Computed values

We ran r2SCAN on the Mo-Ru-Al compound MoRu$_2$Al (Fm-3m, no. 225) and found that its elastic Debye temperature is 441.7 K.
When Al (Fm-3m, no. 225) is calculated with r2SCAN, the elastic Debye temperature is 528.4 K. In the lab, Al (Fm-3m) shows a Debye temperature of 390 K (fcc, 298 K).
We ran PBEsol on magnesium cadmium zinc sulfide (MgCdZnS$_3$) (P3m1, no. 156) and found that its elastic Debye temperature is 282.1 K.
When the Sc-Ru compound ScRu (Pm-3m, no. 221) (fixed TiRu cell) is calculated with AM05, the elastic Debye temperature is 441.9 K.
We ran LDA on AgCuAl (P3m1) and found that its elastic Debye temperature is 317.4 K.
When Al1 C1 N1 W1 (P3m1, no. 156) is calculated with PBEsol, the elastic Debye temperature is 420.1 K.
When vanadium molybdenum carbide (VMoC) (P3m1, no. 156) is calculated with PBEsol, the elastic Debye temperature is 657.8 K.
We ran r2SCAN on potassium titanium sulfide (KTiS$_2$) (P-3m1, no. 164) and found that its elastic Debye temperature is 421.2 K.